r²SCAN+rVV10 predicts that PtTeI2 (space group P21/m) has a magnetic moment per atom of 0.00 μB/atom.
r²SCAN+rVV10 predicts that RbNbCl<sub>6</sub> (space group C2/c) has a formation enthalpy of -1.83 eV/atom.
r²SCAN predicts that Ba<sub>3</sub>Si<sub>6</sub>O<sub>9</sub>N<sub>4</sub> (space group P3) has a formation enthalpy of -2.64 eV/atom.
r²SCAN+U gives Ni-diopside (CaNiSi<sub>2</sub>O<sub>6</sub>) a formation enthalpy of -2.88 eV/atom.
r²SCAN predicts that Ca<sub>3</sub>Pd<sub>4</sub>Ge<sub>4</sub> (space group Immm) has a formation enthalpy of -0.78 eV/atom.
r²SCAN+rVV10 predicts that Sb<sub>4</sub>Se<sub>3</sub> (space group R-3m) has a calculated density of 6.04 g/cc, an energy relative to competing phases of 22 meV per atom, an atomization energy per atom of 2.94 eV/atom and an electronic density of states at the Fermi level N(E<sub>F</sub>) of 0.07 per eV per atom.
r²SCAN predicts that BaAl<sub>4</sub>O<sub>7</sub> (space group Pnma) has a compression modulus of 39 GPa.
r²SCAN, with HSE06's ε∞ gives Ni<sub>3</sub>Mo<sub>2</sub>O<sub>8</sub>(TeO<sub>3</sub>) (space group C2/m) a static dielectric constant of 9.1.
HSE predicts that Al<sub>2</sub>GeTe (space group I-42d) (remark: without LO-TO splitting) has an ω<sub>max</sub>(Γ) of 390 cm-1.
r²SCAN+rVV10 gives the (001) HfMoSi surface (space group Pnma) a surface energy γ of 2.86 J m-2.
r²SCAN gives Mn2Pd4AlSn (space group R-3m) a magnetic moment per atom of 1.11 μB/atom.
HSE predicts that KCu<sub>2</sub>TaSe<sub>4</sub> (space group Ama2) has a computed band gap E<sub>g</sub> of 2.55 eV.
r²SCAN+rVV10 predicts that LiZn<sub>2</sub>InTe<sub>4</sub> (space group I-42m) has a formation enthalpy of -0.63 eV/atom.
r²SCAN+rVV10 gives the (103) surface of CsPt2Bi2 (space group I4/mmm) (remark: perhaps lowered by a distortion) a surface energy γ of 0.34 J m-2.
r²SCAN gives the (211) surface of Y12Ni6Cd (space group Im-3) a vacuum work function of 3.02 eV.
r²SCAN+U gives AlV3O6 (space group C2) a formation enthalpy of -2.66 eV/atom.